Computed values

BaNb2O6 (barium metaniobate) in P6_3/mcm
functional: r²SCAN
ρ_calc: 4.96 g/cm^3
formation energy with respect to competing phases: 13 meV per atom
cohesion energy: 6.64 eV/atom
measured: BaNb2O6 (phase not stated): density = 5.44 g/cm³

TaMoC in P21/c
functional: r²SCAN
ρ_calc: 12.24 g/cm^3
cohesion energy: 7.47 eV/atom
DOS at the Fermi level: 0.47 per eV per atom

TiWP in Pnma
functional: GGA-PBEsol
ρ_calc: 10.19 g/cm^3
DOS at the Fermi level: 0.71 per eV per atom

CsCuZn2Se3 in Ama2
functional: GGA-PBEsol
ρ_calc: 5.57 g/cm^3

cesium copper manganese fluoride (CsCuMnF5) in Imma
functional: r2SCAN+U
ρ_calc: 4.39 g/cm^3
formation energy with respect to competing phases: -13 meV per atom

AgCrS2 (silver chromium disulfide) in R3m
functional: r2SCAN+rVV10
ρ_calc: 5.15 g/cm^3
formation energy with respect to competing phases: -30 meV per atom
cohesion energy: 4.00 eV/atom

Na8Fe3S8 in C2
functional: GGA-PBEsol
ρ_calc: 2.57 g/cm^3
DOS at the Fermi level: 0.63 per eV per atom

zirconium germanide (Zr3Ge) in Cmcm
functional: r²SCAN
ρ_calc: 6.75 g/cm^3
formation energy with respect to competing phases: 56 meV per atom
cohesion energy: 5.79 eV/atom
DOS at the Fermi level: 0.93 per eV per atom

AuCl2 (gold(I,III) chloride) in P-1
functional: r2SCAN+D4
ρ_calc: 5.84 g/cm^3
formation energy with respect to competing phases: -15 meV per atom
measured: AuCl2 (phase not stated): density = 5.1 g/cm³ (288 to 298 K)

LiMgPdCu in P4/nmm
functional: GGA-PBEsol
ρ_calc: 6.03 g/cm^3
DOS at the Fermi level: 0.32 per eV per atom

barium manganese oxide (BaMnO2) in Cmcm
functional: r²SCAN
ρ_calc: 5.94 g/cm^3
formation energy with respect to competing phases: 34 meV per atom
cohesion energy: 5.13 eV/atom
DOS at the Fermi level: 0.04 per eV per atom

CsFe2AsO3(AsO4) in P1
functional: r2SCAN+U
ρ_calc: 4.46 g/cm^3